{"formula": "a-Si:H with 10 at.% H (H12Si108 model)", "case": "reaction Si-H + H2O → Si-OH + H2 of one molecule with one Si-H bond, at one 1.5 Å bond picked for a low product, with the attacked Si bonded to 1 H and 3 Si, and the leaving H to 1 Si", "xc": "r²SCAN on r²SCAN+rVV10 geometries", "remark": "barely checked against measurements; a learned potential made the glass; probably about 0.2 eV too low, to judge by coupled cluster on molecules", "barrier height from the molecule's lowest-energy configuration adjacent to the bond [eV]": 1.41}
{"formula": "Si0.5Ge0.5(100) surface with OH on the Si atom and H on the Ge atom of every dimer, on alternating sides of the dimer row", "case": "etch step (*Ge)2(*GeH)Si(OH) + HF(g) + H2O(g) → (*Ge)2(*GeH)SiF + H2O(g) + H2O(g) (HF replacing OH, with H2O as the proton's relay), at the silicon atom that originally has one 1.66 Å Si-O bond and 2.39, 2.39 and 2.46 Å Si-Ge bonds, losing the 1.66 Å bond, 1.22 nm² per cell", "xc": "rev-vdW-DF2//r²SCAN+rVV10", "remark": "r2SCAN+rVV10 missed its lab check on barriers; one random arrangement of the alloy; the saddle covers only part of the step", "activation energy E_a with respect to the adsorbed reactant state [eV]": 0.47, "TS energy relative to isolated reactants [eV]": -0.75, "activation energy of the reverse reaction starting from the adsorbed products [eV]": 0.37, "effective barrier (largest energy rise from an earlier to a later state along the pathway, including desorption) [eV]": 0.86}
{"formula": "(111) surface of silicon with every outermost atom terminated by a single hydrogen atom", "case": "etch step (*Si)GeCl3 + HCl(g) → *SiH + GeCl4(g) (HCl breaking the last Ge-Si back bond), 1.15 nm² surface cell", "xc": "HSE06-D3(BJ)//r²SCAN+rVV10 with a ωB97M-V cluster correction", "remark": "r2SCAN+rVV10 missed its lab check on barriers", "activation energy E_a with respect to the adsorbed reactant state [eV]": 2.77, "TS energy relative to isolated reactants [eV]": 2.53, "activation energy of the reverse reaction starting from the adsorbed products [eV]": 2.61, "effective barrier (largest energy rise from an earlier to a later state along the pathway, including desorption) [eV]": 2.77}
{"formula": "clean W(110)", "case": "reaction Hf(NMe2)4 → C8H23HfN4* + H* (by C-H scission; Hf(NMe2)4 = tetrakis(dimethylamido)hafnium) at a full inhibitor layer of methanesulfonic acid (bound by MeSO3H → CH3SO3* + ½ H2; 6.1 per nm²), less one molecule per cell,, 1.48 nm² supercell", "xc": "r²SCAN+rVV10", "remark": "not checked against measurements; a lower path may exist; an unconfirmed saddle; its electronic state is in doubt; the inhibitors move aside, over an unknown barrier", "reaction barrier from the adsorbed state [eV]": 1.68}
{"formula": "amorphous Al2O3 with 7.2 OH/nm²", "case": "reaction O-H* + SiH3Cl → O-SiH3* + HCl, 1.11 nm² supercell", "xc": "optB88-vdW//r²SCAN+rVV10", "remark": "r2SCAN+rVV10 missed its lab check on barriers; a higher saddle may lie on the way; includes a surface proton's move; one patch of a glass that a learned potential made; other bonds change too; the saddle may be that of another motion; the slab has a lower form", "reaction barrier from the adsorbed state [eV]": 0.71}
{"formula": "NH2/NH-terminated β-Si3N4(0001) (6.0 NH2 nm⁻², 6.0 NH nm⁻²)", "case": "reaction N-SiH2I* + NH3 → N-SiH2(NH2)* + HI (co-reactant's ligand exchange; following N-H* + SiH2I2 → N-SiH2I* + HI; the grafted Si is bonded to one NH of the surface), 1.50 nm² surface cell", "xc": "ωB97M-V//r²SCAN+rVV10 with a CCSD(T) cluster correction", "remark": "r2SCAN+rVV10 missed its lab check on barriers", "energy barrier measured from the adsorbed state [eV]": 0.45, "E_TS relative to separated reactants [eV]": 0.15, "reverse reaction barrier relative to the adsorbed product state [eV]": 0.57, "overall reaction barrier, maximum energy rise from any state to a subsequent state, including product desorption [eV]": 0.85}
{"formula": "α-cristobalite SiO2(101) with single silanols (one OH per surface Si) at 4.9 per nm²", "case": "reaction O-Sn(NMe2)3* + H → O-Sn(NMe2)2* + HNMe2 (ligand's removal by a hydrogen atom; following O-H* + Sn(NMe2)4 → O-Sn(NMe2)3* + HNMe2; the grafted Sn is bonded to one O of the surface), 1.63 nm² surface cell", "xc": "r²SCAN+rVV10", "remark": "not checked against measurements; a barrierless path may exist; a lower path may exist; the surface has already gained unpaired spins", "energy barrier measured from the adsorbed state [eV]": 0.93, "overall reaction barrier, maximum energy rise from any state to a subsequent state, including product desorption [eV]": 0.93}
{"formula": "clean TiN(100)", "case": "reaction WCl5 → WCl4* + Cl* at a full inhibitor layer of acetylacetone (enol) (bound by Hacac → C5H7O2* + ½ H2; 3.4 per nm²), 1.78 nm² supercell", "xc": "r²SCAN+rVV10", "remark": "not checked against measurements; the adsorbed precursor is ionized, so this holds only at about one per cell", "reaction barrier from the adsorbed state [eV]": 1.57}
{"formula": "hydrogen-terminated 4H-SiC (0001) with bilayer-height steps", "case": "reaction SiH2Cl2(g) + H* → SiH2Cl* + HCl(g) (exchange with a surface group; the two bonds swap partners) at a surface C atom at a step's edge, 2.62 nm² surface cell", "xc": "HSE06-D3(BJ)//r²SCAN+rVV10", "remark": "not checked against measurements", "energy barrier measured from the adsorbed state [eV]": 3.36, "E_TS relative to separated reactants [eV]": 2.91, "reverse reaction barrier relative to the adsorbed product state [eV]": 2.19, "overall reaction barrier, maximum energy rise from any state to a subsequent state, including product desorption [eV]": 3.36}
{"formula": "(2×1) Ge(100) with one hydrogen atom chemisorbed on each atom of the surface dimers", "case": "etch step (*Ge)2(*GeH)GeH + H2O(g) → (*Ge)2GeH(OH) + *GeH2 (H2O breaking the Ge-Ge dimer bond), 1.28 nm² surface cell", "xc": "HSE06-D3(BJ)//r²SCAN+rVV10", "remark": "r2SCAN+rVV10 missed its lab check on barriers", "activation energy E_a with respect to the adsorbed reactant state [eV]": 1.35, "TS energy relative to isolated reactants [eV]": 1.17, "energy barrier for the reverse reaction [eV]": 1.04, "overall E_a (max. rise from any state to a later state) [eV]": 1.35}
{"formula": "a-MoO3 surface (4.1 OH nm⁻²) representing the native oxide of molybdenum", "case": "reaction O-H* + Ru(acac)3 → O-Ru(acac)2* + Hacac (Ru(acac)3 = tris(acetylacetonato)ruthenium), 1.46 nm² supercell", "xc": "r²SCAN+rVV10", "remark": "this method missed its lab check on barriers; an electron probably moves on adsorption; from a constrained structure, not a true saddle; one patch of a glass that a learned potential made; the adsorbed molecule is an ion", "reaction barrier from the adsorbed state [eV]": 1.04}
{"formula": "hydroxylated monoclinic HfO2(001), with 7.6 bridging OH per nm²", "case": "reaction O-H* + (O)2Hf(NEtMe)2* → (O)3Hf(NEtMe)* + HNEtMe (later ligand exchange; following O-H* + Hf(NEtMe)4 → O-Hf(NEtMe)3* + HNEtMe and then O-H* + O-Hf(NEtMe)3* → (O)2Hf(NEtMe)2* + HNEtMe; the grafted Hf is bonded to three O of the surface), 1.06 nm² cell", "xc": "r²SCAN+rVV10", "remark": "this method missed its lab check on barriers; may be largely strain", "forward activation energy [eV]": 0.85, "reverse reaction barrier relative to the adsorbed product state [eV]": 1.22, "overall reaction barrier, maximum energy rise from any state to a subsequent state, including product desorption [eV]": 1.30}